With DFT-r2SCAN, we obtain for CuZnSb₂ in P3̄m1 a formation energy from the elements of 0.07 eV/atom.
Calculations on LiBi₃O₄At₂ in Amm2 with r2SCAN shifted to the HSE06 gap yield a n(0) of 2.58, an electronic dielectric constant of 6.67, a refractive index at 589 nm of 2.84, a long-wavelength birefringence of 0.163, a Δn(589 nm) of 0.278 and a photon energy at which the direct absorption coefficient reaches 1 μm⁻¹ of 2.40 eV.